1. bare Co(0001), ordered monolayer of the amine C4H11N (R-NH2 → RNH2*, R = butyl), 5.44 molecules per nm², 2 per cell: r²SCAN+rVV10 on rev-vdW-DF2 geometries (remark: not checked against measurements; uncertain by about 0.2 μB) change in the ferromagnetic slab's spin moment on coating 0.0 μB per molecule